Calculated properties

an MFM capacitor at V = 0 (film: Pca21 Hf0.5Zr0.5O2 (001), both electrodes: Mo (110)) (8 cation planes thick, ordered alloy, bcc Mo strained to fit the film, abrupt single-domain model, polarization counted from cubic fluorite, with 1/6 O removed for each outermost cation at its top interface, polarized away from the top interface) was studied in TASK on r2SCAN+rVV10 geometries (remark: not checked against measurements), where its Δ(E_CBM − EF) at the top interface relative to the stoichiometric termination equals 0.06 eV. Within LDA on r2SCAN+rVV10 geometries, a shorted capacitor of tetragonal (P4mm) BaTiO3 (001) between RuO2-ended SrRuO3(001) electrodes (17 cation planes thick, ending in BaO, cubic perovskite SrRuO3 strained to fit the film, abrupt single-domain model, with La in place of all the outermost cations at its top interface, polarized away from the top interface) (remark: not checked against measurements; sensitive to spin; a band edge is near the Fermi level in r2SCAN+rVV10, so carriers may spill into the film; sensitive to spin in the reference capacitor) is found to have a Δ(E_CBM − EF) at the top interface relative to the stoichiometric termination of -0.57 eV. Within PBEsol on r2SCAN+rVV10 geometries, an MFM capacitor at V = 0 (film: Pca21 Hf0.5Zr0.5O2 (111), both electrodes: Ru (0001)) (6 cation planes thick, ordered alloy, hcp Ru strained to fit the film, abrupt single-domain model, polarization counted from cubic fluorite, with 1/2 H added for each outermost cation at its top interface, polarized toward the top interface) (remark: not checked against measurements) is found to have a Δ(E_CBM − EF) at the top interface relative to the stoichiometric termination of -0.10 eV. Within RPBE on r2SCAN+rVV10 geometries, an MFM capacitor at V = 0 (film: Pca21 Hf0.5Zr0.5O2 (001), both electrodes: W (110)) (8 cation planes thick, ordered alloy, bcc W strained to fit the film, abrupt single-domain model, polarization counted from cubic fluorite, with 1/2 O added and 1/2 H added for each outermost cation at its top interface, polarized toward the top interface) (remark: not checked against measurements) is found to have a Δ(E_CBM − EF) at the top interface relative to the stoichiometric termination of -0.24 eV.